| formula | symmetry | system | theory | remark | lattice relaxation energy in charge state 0, starting from the relaxed structure of charge state -1 [eV] | Huang–Rhys factor in charge state 0, starting from the geometry of charge state -1 | effective vibrational energy ħΩ of the charge 0 state along the 0/-1 configuration coordinate [meV] | lattice relaxation energy in charge state -1, starting from the relaxed structure of charge state 0 [eV] | Huang–Rhys factor in charge state -1, starting from the geometry of charge state 0 | effective vibrational energy ħΩ of the charge -1 state along the 0/-1 configuration coordinate [meV] |
|---|---|---|---|---|---|---|---|---|---|---|
| beta-Si3N4 | P63/m | Re on Si's site, net spin 1 μB at charge 0 and 0 μB at charge -1 | DFT (r2SCAN) | such values missed their lab check | 0.64 | 14 | 36 | 0.64 | 14 | 36 |